PdTe₆V₂ (No. 12) / HSE06+D3(BJ) (remark: doubtful: it includes the strain energy of another functional's geometry) / energy of formation -0.45 eV/atom
AsCa₂H (No. 63), lead substituting for calcium (12-fold site), 1 of 16 replaced / DFT-r2SCAN / substitution energy 2.82 eV
MnTa₂ (No. 139), neutral tantalum monovacancy, supercell of 27 atoms / r²SCAN-L / density of states within about 0.4 eV of the Fermi level 0.714 states/eV per atom
Bi₂Pd (No. 225), neutral bismuth monovacancy, supercell of 24 atoms / DFT-r2SCAN / density of states within about 0.4 eV of the Fermi level 0.443 states/eV per atom
As₄BaO₁₆SrZr₂ (No. 12) / DFT-PBEsol / energy of formation -2.18 eV/atom
KSe (dipotassium diselenide) (No. 189), cesium substituting for potassium (site 1 of 2), 1 of 18 replaced / MACE-MPA-0+D3(BJ) (machine-learned potential) / substitution energy 0.16 eV
GaIn₂PSb₂ (No. 156), (11-20)-oriented surface, 4.4 Å slab / DFT-r2SCAN / ionization energy 5.20 eV
Mg3YPd4 (P4/mmm), neutral Pd vacancy, 32-atom cell, from the pure elements / DFT-r2SCAN / defect formation energy 1.61 eV
Al₂GaO₆Sc (No. 146) / DFT-PBEsol / mean electronic relative permittivity 3.985 / long-wavelength refractive index (mean over directions) 1.996 / birefringence (extraordinary less ordinary index) -0.048
Co₂Ni₈Zn (No. 12), (100)-oriented surface, 18.2 Å slab / PET-OMat-S (machine-learned potential) / surface energy 2.68 J/m2
Nb₂Si₈TiZr (No. 21) / DFT-r2SCAN / mean distance from Zr to its 14 nearest neighbours 2.906 Å
O₆SbSnY (No. 162) / SevenNet-0 (machine-learned potential) / elastic constant C44 49.16 GPa / highest zone-centre vibration of the computed cell 633.1 cm⁻¹ / Poisson's ratio (Hill average) 0.305 / longitudinal speed of sound in a polycrystal 5.664 km/s / transverse speed of sound in a polycrystal 3.003 km/s / elastic Debye temperature 416.6 K
AlMo₂N₄W (No. 156) / MACE-MPA-0 (machine-learned potential) / volume 11.5 Å³/atom
Mg2HfSnO6 (R3), neutral Hf-on-Sn antisite, 40-atom cell / RS-DDH / theoretical widest gap near the Fermi level 6.750 eV / theoretical gap between filled and empty levels 6.750 eV
MgZrSn (P4/nmm) / DFT-HSE06 / theoretical band gap 0.00 eV
alpha-dimagnesium tricarbide / DFT-HSE06 / theoretical widest gap near the Fermi level 2.450 eV / theoretical gap between filled and empty levels 2.450 eV